Calculated properties

S diffusion along the Σ5 (210)[001] symmetric tilt grain boundary in fcc Ag; DFT (PBEsol) (remark: the same calculation in r2SCAN missed its lab check); migration barrier of the S interstitial or interstitialcy (along [1-20]) 0.44 eV